| compound | space group | system | method | remark | result | experiment |
|---|---|---|---|---|---|---|
| Ti2HfSi3C6 | P31m, trigonal | - | DFT (PBE) | - | isotropic aggregate VP 7.501 km s⁻¹; vt (polycrystal) 3.950 km s⁻¹; θD from elastic constants 570.5 K | - |
| ZnPtO2 | P4/nmm, tetragonal | isolated sheet, 2-layer | HSE06@PBE | - | theoretical smallest direct gap 2.335 eV | - |
| Al5PAs4(11-20) | R3m, rhombohedral | d_slab = 8.0 Å | DFT (r2SCAN) | - | ionisation energy 5.72 eV | - |
| TaFeSe4 | Cm, monoclinic | isolated sheet, 2-layer | r2SCAN+rVV10 | doubtful | theoretical band gap 0.00 eV | - |
| HfZrO4 | P21 | (001) surface, 5.2 Å film | PBE0@PBE | - | ionisation energy 6.17 eV | - |
| YSc2AlGa2N6 | Pmm2 | - | DFT (PBE) | - | crystal density 5.317 g/cm3; average nearest-neighbour interatomic distance 2.143 angstrom; a 3.141 angstrom; unit cell dimension b 4.539 angstrom; unit-cell parameter c 9.405 angstrom; avg. distance from Sc to its 6 NNs 2.244 angstrom | - |
| TlLi3Te3 | Pm-3m, cubic | point defect Pb(Tl), site fraction 1/8 | DFT (PBEsol) | doubtful | electronic density of states near the Fermi level (within about 0.4 eV) 0.405 states/eV per atom | - |
| 4H-SnS2 | P63mc | sheet, 1 layer | DFT (LDA) | - | ionisation energy 6.89 eV | SnS2 (P-3m1): ionisation energy 6.44 eV (single crystal, 300 K, slight surface contamination, possible band bending, XPS) |
| ZrSiC2 | R3m, rhombohedral | point defect V(C)× (next to 1 Si), (0001) biaxial strain ε = +3.6% (indexed on the ordered crystal's axes), 28 atoms per cell | DFT (PBEsol) | - | greatest distance moved by any host atom 0.455 angstrom | - |
| InZr2C MAX phase | - | point defect B(i)×, 32-atom supercell | DFT (r2SCAN) | - | greatest distance moved by any host atom 0.146 angstrom | - |
| Na6BiSbO8 | P2 | - | DFT (PBE) | - | G_Hill 40.61 GPa; VRH-averaged elastic modulus E 100.2 GPa; highest zone-center phonon frequency of the computed cell 605.5 1/cm; mixing energy relative to Na3BiO4 and Na3SbO4 in the P2/c structure 0.706 meV/atom; Voigt-Reuss-Hill Poisson ratio ν_VRH 0.233; isotropic aggregate VP 4.991 km s⁻¹ | - |
| LuNaO2 | I41/amd, tetragonal | - | SevenNet-0 (machine-learned potential) | - | atomic volume 13.0 A^3/atom | - |